LaYO<sub>3</sub> (lanthanum yttrium oxide) (#73)
functional: HSE06
volume per atom: 16.5 Å³/atom

Ag<sub>3</sub>Ga (#187)
functional: r2SCAN
volume per atom: 17.0 Å³/atom